Calculated properties

Q: What does PBE0-D3(BJ) on r2SCAN+rVV10 geometries give for the reaction Si-H + H2O → Si-OH + H2 of one molecule with one Si-H bond in H12Si108 model of a-Si:H with 10% H (at one 1.49 Å bond picked as typical, with the attacked Si bonded to H at 1.49, H at 1.49, Si at 2.30 and Si at 2.30 Å, and the leaving H to 1 Si) (remark: barely checked against measurements; a learned potential made the glass; some cells of the glass have a lower form; probably about 0.2 eV too low, to judge by coupled cluster on molecules)?
A: The transition-state energy (relative to the free gas and the empty glass) is 1.70 eV.

Q: What does PBE0-D3(BJ)//ωB97X-D3(BJ) give for the gas-phase dissociation TaFCl → TaCl + F (remark: not checked against measurements; includes a large, rough spin-orbit shift; a ground state's spin is unsure)?
A: The bond dissociation energy at 0 K is 6.72 eV.

Task: estimate the harmonic transition-state theory on r2SCAN+rVV10//rev-vdW-DF2 result for the reaction CH2CHCH2* + O* → CH2CHCH* + OH* on Ni(111) (remark: the same calculation in rev-vdW-DF2 missed its lab check on barriers).
Answer: log10 of the forward rate constant in s⁻¹ (200 °C, per site at unit coverages) 2.0, log10 of the forward rate constant in s⁻¹ (300 °C, per site at unit coverages) 3.9, log10 of the forward rate constant in s⁻¹ (400 °C, per site at unit coverages) 5.3 and log10 of the backward rate constant in s⁻¹ (300 °C, per site at unit coverages) 4.2

Q: What does HSE06 on r2SCAN+rVV10 geometries give for o-Hf0.5Zr0.5O2 (Pca2₁, polar) (cell relaxed to zero stress, single Hf16Zr16O64 SQS, lowest-energy polarization inversion path found with no imposed uniformity, 32 f.u.)?
A: The calculated band gap (at the transition state) is 5.73 eV.

Task: estimate the RPBE ΔSCF on r2SCAN+rVV10 geometries result for a surface Ru atom (bonded to 6 Al and 4 Ru, and to Cl of the adsorbate; 0.1 Å above the adsorbate-free surface's top heavy atom; one of 5 alike) beside reacted TiCl4 (split into Cl3Ti (on Al and Ru) and Cl (on Al and Ru)) on bare RuAl (110) substrate (surface coverage 1.00 nm⁻²) (remark: its lab check passed, but had no case like this; other products may be lower).
Answer: core-level Ru 3d5/2 binding-energy shift (relative to the substrate's own line) -0.03 eV

Task: estimate the RPBE//rev-vdW-DF2 result for SiIN(CH3)2 adsorbed on Si-terminated TiSi(210) (axes b < c < a) (remark: the same calculation in rev-vdW-DF2 missed its lab check).
Answer: formation energy (against CH4(g), NH3(g), SiH4(g), HI(g) and H2(g)) 1.04 eV

Q: What does HSE06 give for Sn on Ga's site next to a vacancy of Zn in InGaZnO4 (P2/m) (Ga and Zn ordered in rows, charge 0, spin 1/2, about C1 symmetry, nucleus: In with 6 O at 2.13 to 2.22 Å, 2.22 Å from the atom with the most spin, the higher in isotropic coupling's size of 2 such) (remark: this charge is never the stable one; the isotropic part lacks core polarization)?
A: The principal ¹¹⁵In hyperfine value (smallest in size) is -177 MHz, the principal ¹¹⁵In hyperfine value (middle in size) is -181 MHz and the principal ¹¹⁵In hyperfine value (largest in size) is -183 MHz.

Task: estimate the r2SCAN+rVV10 result for the reaction Hf(CH3CN)* + 4 Cl* → Hf vacancy + HfCl4(CH3CN)(g) at a top Hf atom (originally bonded to 4 O and 3 Cl) on chlorine-terminated m-HfO2(-111) with a Cl surface density of 9.2 nm⁻² (surface unit cell of 1.31 nm²) (remark: not checked against measurements; includes the strain of a crowded layer; may include a rearrangement of the surface).
Answer: desorption energy of the etch product 2.08 eV

Q: What does DD-RSH-CAM give for Sb on S's site in 2H-WS2 (P63/mmc) (remark: this method missed its lab check)?
A: The highest stable charge is 0.00 e and the lowest stable charge is -1 e.

Task: estimate the HSE06 on r2SCAN geometries result for an In atom (bonded to 6 O; to 5 O without the defect; 3.72 Å from the defect) at interstitial H (charge -1; as H on metal; nearest metals In at 1.7 Å, Ga at 2.5 Å, Ga at 2.6 Å, Ga at 3.3 Å and Ga at 3.3 Å) in a-InGaZnO (In:Ga:Zn = 2:2:1) (remark: such values missed their lab check, which had only other elements; a learned potential made the glass; the structure isn't a minimum in HSE06; usually not the lowest form at this charge).
Answer: quadrupole coupling C_Q of ¹¹⁵In 124 MHz

Q: What does PBEsol give for wurtzite GaN alloyed with B at 4.17% of the cation sites ((0001) epitaxial film, biaxial strain of +1%, alloy modelled by one Ga46B2N48 SQS, spatially uniform P reversal passing through hexagonal BN-like layers)?
A: The spontaneous polarization (half the charge switched along c) is 132.4 μC/cm².

Q: What does r2SCAN give for an In atom (neighbours O at 2.05, 2.06 and 2.11 Å; nearest metal Zn at 3.16 Å; 1.77 Å from the defect) with the most spin in its sphere at an O vacancy (charge +1; the missing O was bonded to 2 In and 2 Zn; nearest metals In at 1.8 Å, In at 2.3 Å, Zn at 2.5 Å, Zn at 2.9 Å and Zn at 2.9 Å) in In-Zn-O in the amorphous phase (In:Zn at. ratio 1:3) (remark: a learned potential made the glass; it may ionize in a larger cell; this form is never the stable one in HSE06)?
A: The net s spin on the atom (in its PAW sphere) is 0.081 electrons, the net p spin on the atom (in its PAW sphere) is 0.062 electrons and the net d spin on the atom (in its PAW sphere) is 0.012 electrons.

Q: What does r2SCAN+rVV10 give for the reaction Ru(tmm)(CO)3 → Ru(tmm)(CO)2* + CO (Ru(tmm)(CO)3 = tricarbonyl(trimethylenemethane)ruthenium) on O-terminated TiN(111) with 1 ML O on the sites of the next N layer and H on 1/3 of the O atoms (0.93 nm² surface unit cell) (remark: this method missed its lab check on barriers; a structure isn't fully relaxed; an approximate top, which may be no true saddle)?
A: The activation barrier (from the adsorbed state) is 1.82 eV and the transition-state energy (relative to the separated reactants) is 1.09 eV.

Q: What does optB86b-vdW give for a bilayer of α-In2Se3 (fourfold side down) on α-In2Se3 (fourfold side up) in AcBbA AbBcA stacking (biaxial strain of +2%, stacking sequence read from the bottom up, capital letters denote anions) (remark: not checked against measurements; a layer's own planes slip at some shifts, so it may keep its form only by symmetry; sensitive to the choice of valence shells)?
A: The energy relative to AcBbA BcCaB stacking is 108.65 meV per unit cell and the interlayer spacing between the facing atomic planes is 3.832 Å.

Q: What does rev-vdW-DF2//r2SCAN+rVV10 give for the reaction GaMe3 → GaMe2* + Me* (GaMe3 = trimethylgallium) on a-Al2O3 with a surface OH coverage of 7.2 per nm² (1.11 nm² surface unit cell) (remark: r2SCAN+rVV10 missed its lab check on barriers; includes a surface proton's move; one patch of a glass that a learned potential made; other bonds change too; the slab has a lower form)?
A: The activation barrier (from the adsorbed state) is 1.58 eV.

Task: estimate the ωB97M-V//ωB97X-D3(BJ) result for gaseous Ni(OMe) (name: methoxonickel) (remark: a ground state's spin is unsure; an electronic state is unsure).
Answer: Ni 4s share of the extra electron's orbital in the relaxed anion 67 %, O 2p share of the extra electron's orbital in the relaxed anion 8 %, share of the extra electron's orbital in the relaxed anion that lies outside the free atoms' occupied shells 19 % and root-mean-square radius of the extra electron's orbital in the relaxed anion 2.1 Å

Q: What does harmonic transition-state theory on RPBE//rev-vdW-DF2 give for loss of one Cl atom from adsorbed AlClI to the surface, forming AlI* and Cl*, on Al-terminated CuAl2(001) (θ phase)?
A: The log10 of the forward rate constant in s⁻¹ (200 °C) is 7.8, the log10 of the forward rate constant in s⁻¹ (300 °C) is 8.6, the log10 of the forward rate constant in s⁻¹ (400 °C) is 9.2 and the log10 of the backward rate constant in s⁻¹ (300 °C, per site at unit coverages) is 9.7.

Q: What does ωB97M-V/SMD//B3LYP-D4 give for the aqueous cleavage of the Ga-O bond of Ga(OH)2(H2O)-OSn(OH)3 (a cluster model of an oxide of In, Ga, Zn or Sn, such as IGZO or ITO) by water (neat H₂O, hydrolytic route, 3 added explicit H₂O) (remark: this method missed its lab check; includes the metal's uptake of water; the metal may hold too few waters; forms with a further bridge, which can be much lower, were left out)?
A: The electronic energy of the reactant complex relative to the separated reactants is -119.0 kJ/mol, the electronic energy of the transition state relative to the separated reactants (Ga-O breaks) is -85.3 kJ/mol and the electronic energy of the product complex relative to the separated reactants is -99.2 kJ/mol.

Q: What does ωB97M(2) with measured sublimation enthalpies give for the reaction Ru(C6H6)(chd)(g) → Ru(s) + 2 C6H6(g) + H2(g) (chd: 1,3-cyclohexadiene) (remark: the same calculation in ωB97M-V missed its lab check)?
A: The reaction enthalpy at 298 K is -0.48 eV.

Task: estimate the r2SCAN + dilute-defect thermodynamics with r2SCAN vibrations result for antisite–interstitial pair (La_Si + Si_i) in LaSi2 (I4_1/amd) (most stable configuration found) (remark: not checked against measurements).
Answer: log10 of the equilibrium concentration per lattice site at 400 °C (stoichiometric crystal) -48.7, log10 of the equilibrium concentration per lattice site at 400 °C (0.2 at.% excess La) -41.6 and log10 of the equilibrium concentration per lattice site at 400 °C (0.2 at.% excess Si) -52.3

Task: estimate the rev-vdW-DF2 result for Ni(iPr-amd)2 adsorbed on Al/Ni-terminated NiAl(110) precovered with 8.5 H per nm² (1.64 nm² cell, iPr-amd: N,N'-diisopropylacetamidinate) (remark: this method missed its lab check on clean surfaces; it binds differently on the clean surface).
Answer: change in adsorption energy from the clean surface (positive if weaker) 0.97 eV

Task: estimate the PBE0-D3(BJ)/SMD//B3LYP-D4 result for the aqueous cleavage of the Si-O bond of Si(OH)3-OAl(OH)3⁻ (a cluster model of a silicate of Al) by OH⁻ (microsolvated by 3 extra waters, 1 mol/L etchant, associative route) (remark: this method missed its lab check; continuum solvation is poor at so high a charge; includes the metal's uptake of water; the metal may hold too few waters; forms with a further bridge, which can be much lower, were left out).
Answer: Gibbs energy of the reactant complex relative to the separated reactants (25 °C) -0.2 kJ/mol, Gibbs energy of the first transition state relative to the separated reactants (Si-O forms, 25 °C) 61.9 kJ/mol, Gibbs energy of the first intermediate relative to the separated reactants (adduct, 25 °C) 50.3 kJ/mol, Gibbs energy of the second intermediate relative to the separated reactants (adduct, 25 °C) 76.5 kJ/mol and Gibbs energy of the product complex relative to the separated reactants (25 °C) 15.5 kJ/mol

Task: estimate the HSE06 on r2SCAN geometries result for a Zn atom (bonded to 4 O at 1.88 to 2.12 Å) in a-InGaZnO (In:Ga:Zn = 1:3:6) (defect-free quenched configuration #2) (remark: such values missed their lab check; a learned potential made the glass; the sign means little, as η is near 1).
Answer: quadrupole coupling C_Q of ⁶⁷Zn -28.5 MHz

Q: What does DD-PBE0 on HSE06 geometries give for a zinc–hydrogen defect pair (Zn(Si)–H(i)) in Si-I (charge 0, spin 1/2, about C1 symmetry, nucleus: Zn with 1 H at 1.75 Å and 3 Si at 2.33 to 2.39 Å, part of the defect, 2.39 Å from the atom with the most spin) (remark: probably depends on the cell's size; the isotropic part lacks core polarization)?
A: The isotropic ⁶⁷Zn hyperfine coupling a is -15.8 MHz and the axial ⁶⁷Zn hyperfine coupling b (A∥ = a + 2b) is 8.97 MHz.